First-principles data

Compound, System, Method, Remark, Result
monoclinic hafnium oxide, "scandium–zirconium defect pair (Sc_Hf–Zr_Hf), charge 0, spin 1/2, about C1 symmetry, nucleus: Hf with 7 O at 2.03 to 2.21 Å, 2.14 Å from the atom with the most spin", hybrid DFT (HSE06), the isotropic part lacks core polarization, principal ¹⁷⁷Hf hyperfine value (smallest in size) -17.6 MHz; principal ¹⁷⁷Hf hyperfine value (middle in size) -18.7 MHz; principal ¹⁷⁷Hf hyperfine value (largest in size) -20.6 MHz
low-cristobalite SiO2(101) (single-silanol coverage: 4.9 nm⁻²), "band of the rock of CH2 bonded to two C (mixed with the rock of CH3 bonded to C; one mode per cell) at the reacting site before the step O-Ru(EtCp)* + N2H4 → O-Ru(NHNH2)* + EtCpH (earlier: Ru(EtCp)(dmpd) binds at O-H and loses dmpd as Hdmpd; dmpd = 2,4-dimethylpentadienyl), simulation cell of 1.6 nm²", r2SCAN+rVV10, not checked against measurements, "infrared intensity (per cell, field normal to the surface) 2.0 km/mol"